According to DFT-r2SCAN, Ti10Si3Sb3 (P-62m) has a states at Fermi level with spin-orbit coupling of 0.76 per eV per atom. At the DFT-r2SCAN level, CaNiPt (Imma) shows a states at Fermi level with spin-orbit coupling of 0.89 per eV per atom and a cohesive energy with spin-orbit coupling of 4.58 eV/atom. According to r2SCAN+rVV10, La4IrAsTe2 (P2/m) has a states at Fermi level with spin-orbit coupling of 0.61 per eV per atom. At the DFT-r2SCAN level, ThPb (I4_1/amd) shows a states at Fermi level with spin-orbit coupling of 0.92 per eV per atom. At the DFT-r2SCAN level, Zr2AuAl2 (P4/mbm) shows a states at Fermi level with spin-orbit coupling of 0.27 per eV per atom. According to DFT-r2SCAN, Ca2AuZn3Ge4 (P-4m2) has a states at Fermi level with spin-orbit coupling of 0.26 per eV per atom. At the DFT-r2SCAN level, Rh4Pt3Zn (C2/m) shows a states at Fermi level with spin-orbit coupling of 1.19 per eV per atom and a cohesive energy with spin-orbit coupling of 4.87 eV/atom. At the DFT-r2SCAN level, ScHf5Si4 (P4/m) shows a states at Fermi level with spin-orbit coupling of 0.69 per eV per atom and a cohesive energy with spin-orbit coupling of 6.09 eV/atom. At the DFT-r2SCAN level, Zr5Mn4Pt (P4/mmm) shows a states at Fermi level with spin-orbit coupling of 1.11 per eV per atom and a cohesive energy with spin-orbit coupling of 4.81 eV/atom. According to DFT-r2SCAN, Ta3GaC (Cmcm) has a states at Fermi level with spin-orbit coupling of 0.34 per eV per atom. At the DFT-r2SCAN level, PdAu3Ga3 (C2/m) shows a states at Fermi level with spin-orbit coupling of 0.24 per eV per atom. According to DFT-r2SCAN, La2HgGe2 (P4/mbm) has a states at Fermi level with spin-orbit coupling of 0.50 per eV per atom. At the DFT-r2SCAN level, Ba3Hg10In (Immm) shows a states at Fermi level with spin-orbit coupling of 0.46 per eV per atom. At the DFT-r2SCAN level, Y6BiS4 (Cmcm) shows a states at Fermi level with spin-orbit coupling of 0.64 per eV per atom. At the r2SCAN+rVV10 level, La4Mn3Sb8 (I-42m) shows a states at Fermi level with spin-orbit coupling of 0.30 per eV per atom. According to DFT-r2SCAN, Y2Pt9Sn (P4/mmm) has a states at Fermi level with spin-orbit coupling of 0.59 per eV per atom. At the DFT-r2SCAN level, ordered Hf0.5Zr0.5W2 (F-43m) shows a states at Fermi level with spin-orbit coupling of 0.40 per eV per atom and a cohesive energy with spin-orbit coupling of 7.14 eV/atom. According to DFT-r2SCAN, ZrTaSn (I4/mmm) has a states at Fermi level with spin-orbit coupling of 0.46 per eV per atom. According to DFT-r2SCAN, TiCoNiIr (Pmmm) has a states at Fermi level with spin-orbit coupling of 0.49 per eV per atom and a cohesive energy with spin-orbit coupling of 5.57 eV/atom. According to DFT-r2SCAN, ScAuZn (P-6m2) has a states at Fermi level with spin-orbit coupling of 0.46 per eV per atom. According to DFT-r2SCAN, Fr2RbZnF6 (Fm-3m) has a states at Fermi level with spin-orbit coupling of 0.72 per eV per atom. According to DFT-r2SCAN, YPt4Ga (Cmcm) has a states at Fermi level with spin-orbit coupling of 0.39 per eV per atom. According to DFT-r2SCAN, CuAu2Te4 (C2/m) has a states at Fermi level with spin-orbit coupling of 0.46 per eV per atom. According to r2SCAN+U, CrSn2O5 (P-1) has a states at Fermi level with spin-orbit coupling of 0.18 per eV per atom.